## Pb4SSe2Te (Cccm, orthorhombic)
LDA results
calculated band gap: 0.00 eV

## GeSn2S3Se3 (R3)
HSE results
calculated band gap: 1.33 eV